Simulation summary

Within r2SCAN+U, O₈ScV₂Y (space group I4̄m2) is found to have a four-phonon contribution to the total scattering rate of heat-carrying phonons at 300 K (BTE, r2SCAN+U) of 16.0 %.
Mg₅O₆Zn (space group C2/m) was studied in r2SCAN+U, where its four-phonon contribution to the total scattering rate of heat-carrying phonons at 300 K (BTE, r2SCAN+U) equals 8.0 %.
Cu₃Fe₂MgO₈ (space group C2/m) (temperature: 300, grain: 20) was studied in r2SCAN+U, where its four-phonon contribution to the total scattering rate of heat-carrying phonons at 300 K (BTE, r2SCAN+U) equals 3.6 % and its MFP above which phonons contribute half of κL at 300 K from the Boltzmann transport equation with r²SCAN+U equals 76.8 nm.
LaMoO₃ (space group Pnma) (temperature: 300) was studied in r2SCAN+U, where its four-phonon contribution to the total scattering rate of heat-carrying phonons at 300 K (BTE, r2SCAN+U) equals 7.8 % and its MFP above which phonons contribute half of κL at 300 K from the Boltzmann transport equation with r²SCAN+U equals 50.0 nm.
scheelite-type calcium tungsten oxide was studied in r2SCAN+U, where its four-phonon contribution to the total scattering rate of heat-carrying phonons at 300 K (BTE, r2SCAN+U) equals 4.9 %.
Within r2SCAN+U, GaNaO₈W₂ (space group P2/c) is found to have a four-phonon contribution to the total scattering rate of heat-carrying phonons at 300 K (BTE, r2SCAN+U) of 4.6 %.
Within r2SCAN+U, Cu₃O₅Si (space group C2/m) (temperature: 300) is found to have a four-phonon contribution to the total scattering rate of heat-carrying phonons at 300 K (BTE, r2SCAN+U) of 15.5 % and a MFP above which phonons contribute half of κL at 300 K from the Boltzmann transport equation with r²SCAN+U of 37.0 nm.
ilmenite-type ZnSnO3 (space group R-3) was studied in r2SCAN+U, where its four-phonon contribution to the total scattering rate of heat-carrying phonons at 300 K (BTE, r2SCAN+U) equals 13.0 %.
As₂Cu₅O₁₀ (space group P1̄) (temperature: 300) was studied in r2SCAN+U, where its four-phonon contribution to the total scattering rate of heat-carrying phonons at 300 K (BTE, r2SCAN+U) equals 19.2 % and its MFP above which phonons contribute half of κL at 300 K from the Boltzmann transport equation with r²SCAN+U equals 8.6 nm.
Within r2SCAN+U, F₆MgNi₂ (space group P4₂/mnm) (temperature: 300) is found to have a four-phonon contribution to the total scattering rate of heat-carrying phonons at 300 K (BTE, r2SCAN+U) of 7.5 % and a MFP above which phonons contribute half of κL at 300 K from the Boltzmann transport equation with r²SCAN+U of 29.1 nm.
LiNbO3-type zinc metatitanate was studied in r2SCAN+U, where its four-phonon contribution to the total scattering rate of heat-carrying phonons at 300 K (BTE, r2SCAN+U) equals 11.7 %.
majindeite (Mg₂Mo₃O₈) was studied in r2SCAN+U, where its four-phonon contribution to the total scattering rate of heat-carrying phonons at 300 K (BTE, r2SCAN+U) equals 1.6 % and its enhancement of lattice thermal conductivity by isotopic purification at 300 K (r2SCAN+U) equals 5.5 %.
Within r2SCAN+U, O₄Ti₂V (space group C2/m) (temperature: 300) is found to have a four-phonon contribution to the total scattering rate of heat-carrying phonons at 300 K (BTE, r2SCAN+U) of 3.0 % and a MFP above which phonons contribute half of κL at 300 K from the Boltzmann transport equation with r²SCAN+U of 42.0 nm.
Rb3CuO2 (space group P21/c) was studied in r2SCAN+U, where its four-phonon contribution to the total scattering rate of heat-carrying phonons at 300 K (BTE, r2SCAN+U) equals 18.2 %.
O'3-NaNiO2 (space group C2/m) (temperature: 300, grain: 20) was studied in r2SCAN+U, where its four-phonon contribution to the total scattering rate of heat-carrying phonons at 300 K (BTE, r2SCAN+U) equals 8.1 % and its MFP above which phonons contribute half of κL at 300 K from the Boltzmann transport equation with r²SCAN+U equals 18.5 nm.
Within r2SCAN+U+rVV10, F₆Mg₂Mn (space group P3̄1m) is found to have a four-phonon contribution to the total scattering rate of heat-carrying phonons at 300 K (BTE, r2SCAN+U) of 6.8 % and a MFP above which phonons contribute half of κL at 300 K from the Boltzmann transport equation with r²SCAN+U of 23.2 nm.
ZnCrP2O7 (space group P21/c) (temperature: 300, grain: 50) was studied in r2SCAN+U, where its four-phonon contribution to the total scattering rate of heat-carrying phonons at 300 K (BTE, r2SCAN+U) equals 20.0 %, its MFP above which phonons contribute half of κL at 300 K from the Boltzmann transport equation with r²SCAN+U equals 13.5 nm and its κL/κL,bulk for 50 nm grains at 300 K (r2SCAN+U) equals 77.4 %.
Within r2SCAN+U, Sr4Cu2O7 (space group P21/c) is found to have a four-phonon contribution to the total scattering rate of heat-carrying phonons at 300 K (BTE, r2SCAN+U) of 7.1 %.
Within r2SCAN+U+rVV10, LiCo8O16 (space group P-1) is found to have a four-phonon contribution to the total scattering rate of heat-carrying phonons at 300 K (BTE, r2SCAN+U) of 5.3 %, a MFP above which phonons contribute half of κL at 300 K from the Boltzmann transport equation with r²SCAN+U of 63.4 nm and an isotope effect (κ_pure − κ_nat)/κ_nat on the lattice thermal conductivity at 300 K (r2SCAN+U with dispersion) of 0.33 %.
MoBr₃ (molybdenum tribromide) (space group P6₃/mcm) was studied in r2SCAN+U+rVV10, where its four-phonon contribution to the total scattering rate of heat-carrying phonons at 300 K (BTE, r2SCAN+U) equals 25.9 % and its MFP above which phonons contribute half of κL at 300 K from the Boltzmann transport equation with r²SCAN+U equals 16.2 nm.
CdCu₂O₄ (space group I4₁/a) was studied in r2SCAN+U, where its four-phonon contribution to the total scattering rate of heat-carrying phonons at 300 K (BTE, r2SCAN+U) equals 6.0 %.
INaNiO₆ (space group P312) was studied in r2SCAN+U, where its four-phonon contribution to the total scattering rate of heat-carrying phonons at 300 K (BTE, r2SCAN+U) equals 10.8 %.
Within r2SCAN+U, rutile germanium oxide (space group P4₂/mnm) is found to have a four-phonon contribution to the total scattering rate of heat-carrying phonons at 300 K (BTE, r2SCAN+U) of 2.4 % and an enhancement of lattice thermal conductivity by isotopic purification at 300 K (r2SCAN+U) of 5.52 %.
Ag₂CaO₄ (space group I4₁/a) was studied in r2SCAN+U, where its four-phonon contribution to the total scattering rate of heat-carrying phonons at 300 K (BTE, r2SCAN+U) equals 4.0 %.
Within r2SCAN+U, CuGd₃O₆ (space group P1̄) (temperature: 300) is found to have a four-phonon contribution to the total scattering rate of heat-carrying phonons at 300 K (BTE, r2SCAN+U) of 13.1 % and a MFP above which phonons contribute half of κL at 300 K from the Boltzmann transport equation with r²SCAN+U of 21.3 nm.
Within r2SCAN+U, quadruple perovskite Cu₃O₁₂Sn₄Sr is found to have a four-phonon contribution to the total scattering rate of heat-carrying phonons at 300 K (BTE, r2SCAN+U) of 5.1 %.
La₂MgMnO₆ (space group P2₁/c) (temperature: 300, grain: 20) was studied in r2SCAN+U, where its four-phonon contribution to the total scattering rate of heat-carrying phonons at 300 K (BTE, r2SCAN+U) equals 9.3 % and its MFP above which phonons contribute half of κL at 300 K from the Boltzmann transport equation with r²SCAN+U equals 22.2 nm.
Within r2SCAN+U, Mg₂O₈Sn₃ (space group P6₃mc) is found to have a four-phonon contribution to the total scattering rate of heat-carrying phonons at 300 K (BTE, r2SCAN+U) of 3.0 % and an enhancement of lattice thermal conductivity by isotopic purification at 300 K (r2SCAN+U) of 2.19 %.
CaCo₂O₄ (space group I4₁/a) was studied in r2SCAN+U+rVV10, where its four-phonon contribution to the total scattering rate of heat-carrying phonons at 300 K (BTE, r2SCAN+U) equals 4.8 %, its MFP above which phonons contribute half of κL at 300 K from the Boltzmann transport equation with r²SCAN+U equals 21.3 nm and its isotope effect (κ_pure − κ_nat)/κ_nat on the lattice thermal conductivity at 300 K (r2SCAN+U with dispersion) equals 0.22 %.
Within r2SCAN+U, karrooite (magnesium dititanate) (space group Cmcm) is found to have a four-phonon contribution to the total scattering rate of heat-carrying phonons at 300 K (BTE, r2SCAN+U) of 6.8 %.
CuCrTeO6 (space group Pnn2) (temperature: 300) was studied in r2SCAN+U, where its four-phonon contribution to the total scattering rate of heat-carrying phonons at 300 K (BTE, r2SCAN+U) equals 3.8 % and its MFP above which phonons contribute half of κL at 300 K from the Boltzmann transport equation with r²SCAN+U equals 57.3 nm.
Within r2SCAN+U, NiGeO3 (space group R-3) (temperature: 300) is found to have a four-phonon contribution to the total scattering rate of heat-carrying phonons at 300 K (BTE, r2SCAN+U) of 3.0 % and a MFP above which phonons contribute half of κL at 300 K from the Boltzmann transport equation with r²SCAN+U of 73.4 nm.